{"compound": "IrMn", "space_group": "P4/mmm", "system": "-3% uniaxial strain along [110]", "method": "LDA", "density of states N(E) averaged over approximately E_F ± 0.2 eV [states/eV per atom]": 1.181, "mean Fermi velocity ⟨v_F⟩ [10⁵ m/s]": 4.424, "degree of spin polarisation around E_F [%]": -1.69, "axial stress under uniaxial loading (tensile positive) [GPa]": -12.56}